PBEsol run on hcp Ru, sheared by +1.12% between the [0001] and [1-100] axes (remark: without LO-TO splitting) finished: maximum zone-center phonon frequency (no LO-TO splitting) = 264 cm^-1
PBEsol run on ScGaN2 [R-3m] (remark: without LO-TO splitting) finished: maximum zone-center phonon frequency (no LO-TO splitting) = 638 cm^-1
PBE run on ordered Hg0.5Zn0.5S [#160], pressurized to 2 GPa (remark: without LO-TO splitting) finished: maximum zone-center phonon frequency (no LO-TO splitting) = 321 cm^-1
PBE run on GaScO3 [#140] (remark: without LO-TO splitting) finished: maximum zone-center phonon frequency (no LO-TO splitting) = 957 cm^-1
PBE run on diamond (C), biaxially strained by +1.5% in the (111) plane, cell otherwise fixed (remark: without LO-TO splitting) finished: maximum zone-center phonon frequency (no LO-TO splitting) = 1280 cm^-1; vs lab value: unstrained C (diamond, Fd-3m): highest zone-centre phonon 1331 cm⁻¹ (Raman)
PET-OMAD-S (machine-learned potential) run on ordered Sn0.25Si0.75 [#156], +1.6% strain applied along the [11-20] axis (remark: without LO-TO splitting) finished: maximum zone-center phonon frequency (no LO-TO splitting) = 441 cm^-1
PET-MAD-S 1.6 (machine-learned potential) run on WTi2V2C5 [#160] (remark: without LO-TO splitting) finished: maximum zone-center phonon frequency (no LO-TO splitting) = 709 cm^-1
PBEsol run on TiSiC2 [#156], biaxially strained by +2% in the (0001) plane, cell otherwise fixed (remark: without LO-TO splitting) finished: maximum zone-center phonon frequency (no LO-TO splitting) = 772 cm^-1